First-principles data

HSE06 with independent particles run on RbCo3O6 (space group C2/m) finished: Abbe number on HSE06's bands = 4.8, electronic permittivity by independent particles on HSE06's bands = 4.85, absorption coefficient at 193 nm on HSE06's bands = 95.13 per μm
r²SCAN run on ThZnAsN (space group P4/nmm) finished: electronic permittivity by r2SCAN = 11.23